Crystal	Case	Theory	Interatomic distance r(Ga-P) for the bond to the departing group [Å]	Modulus of the imaginary frequency ω$_{i}$ [cm-1]
third saddle point along the reaction path for Ga–P bond rupture by H$_{3}$PO$_{4}$ in water-solvated Ga(OH)$_{2}$(H$_{2}$O)-PH$_{2}$ (cluster model for GaP)	4 further explicit waters, etchant at 1 mol/L, a path on which the metal first binds the new group; at this point: Ga-P breaks	B3LYP-D4/C-PCM	3.100	61